Crystal & Symmetry & System & Theory & Remark & Substitution energy E_sub [eV] \\
\hline
Ag2 Ga1 Ge1 Sr1 & I4mm, #107 & Pb-on-Ag substitution (PbAg), 1 in 10 & PET-OMat-S (machine-learned potential) & - & 0.09 \\
2H-WS2 & P63/mmc & Mn substituting for W, 1 in 8 & PET-OMat-S+D3(BJ) (machine-learned potential) & - & 1.24 \\
Nb1 Pt1 S4 & P-3m1, #164 & Br-on-S substitution (BrS) (next to 3 Nb), 1 in 16 & HSE06+D3(BJ) & - & -0.39 \\
thortveitite-type calcium pyroarsenate & - & P-on-As substitution (PAs), 1 in 6 & WC & doubtful: it includes the strain energy of another functional's geometry & -4.42 \\
As3 Ga7 P4 & Cm, #8 & Mg-on-Ga substitution (MgGa) (site 7 of 7), 1 in 14 & optB86b-vdW & doubtful: it includes the strain energy of another functional's geometry & 0.43 \\
Hg5 Se7 Zn2 & P1, #1 & Sb-on-Se substitution (SbSe) (site 2 of 4), 1 in 14 & SevenNet-0 (machine-learned potential) & - & 0.69 \\
Al2 N1 P1 & P3m1, #156 & Sn-on-P substitution (SnP) (site 2 of 2), 1 in 8 & PBEsol & doubtful & 2.62 \\
Ba1 Pt2 Zn2 & I4/mmm, #139 & Sr-on-Ba substitution (SrBa), 1 in 5 & PET-OMat-S (machine-learned potential) & - & -0.18 \\
A15 Ta3Au & Pm-3n, #223 & Pt-on-Au substitution (PtAu), 1 in 8 & r²SCAN+SOC & doubtful: it includes the strain energy of another functional's geometry & -1.50 \\
Cu3 Nb1 S3 Se1 & R3m, #160 & Co-on-Cu substitution (CoCu), 1 in 12 & PBEsol & - & 0.63 \\
Al1 Au1 Y1 & Pnma, #62 & Ga-on-Au substitution (GaAu), 1 in 8 & r2SCAN & - & 0.65 \\
NiAs-type titanium(II) sulfide & - & Ag-on-Ti substitution (AgTi), 1 in 18 & LDA & doubtful: it includes the strain energy of another functional's geometry & 3.94 \\
Ge3 Se2 Te1 & P3m1, #156 & P-on-Se substitution (PSe) (site 2 of 2), 1 in 8 & rVV10 & - & 1.12 \\
In1 Pt5 & P-62m, #189 & Zn-on-Pt substitution (ZnPt) (next to 2 In and 10 Pt), 1 in 30 & r2SCAN & - & -0.99 \\
NiAs-type ScTe & P63/mmc & Cd substituting for Sc, 1 in 24 & PBEsol & - & 2.14 \\
Ge1 Ti2 & P4/nmm, #129 & Hf-on-Ti substitution (HfTi) (5-fold site), 1 in 16 & HSE06 & - & -0.22 \\
Ag1 Ga4 Ir3 Sr2 & C222, #21 & Si-on-Ga substitution (SiGa) (site 3 of 3), 1 in 12 & PET-OMat-S (machine-learned potential) & - & -0.38 \\
Cd3Hg2ZnTe6 & P1 & P substituting for Te (site 6 of 6), 1 in 18 & HSE06 & doubtful: it includes the strain energy of another functional's geometry & 1.90 \\
BaTiO3 & C2221 & Pd substituting for Ti (site 1 of 2), 1 in 6 & HSE06 & doubtful: it includes the strain energy of another functional's geometry & 9.21 \\
As1 Cu3 S4 & Pmn2_1, #31 & Se-on-As substitution (SeAs), 1 in 4 & LDA & doubtful: it includes the strain energy of another functional's geometry & 1.21 \\
Cu2 Ge1 La1 Si1 & I4mm, #107 & Al-on-Si substitution (AlSi), 1 in 5 & r²SCAN+rVV10 & - & 0.54 \\
Ni1 Zn3 Zr4 & P4/mmm, #123 & Cd-on-Zn substitution (CdZn) (site 2 of 2), 1 in 12 & HSE06 & doubtful: the cells may differ in a second way, such as a distortion that only some of them made, so their differences needn't come from the stated change & 0.37 \\
Ag2CuTiS4 & I-42m & V substituting for Ti, 1 in 4 & PBEsol & - & 0.77 \\
chalcopyrite CuBSe2 & I-42d, #122 & Ru-on-Cu substitution (RuCu), 1 in 8 & HSE06 & doubtful: it includes the strain energy of another functional's geometry & 2.49 \\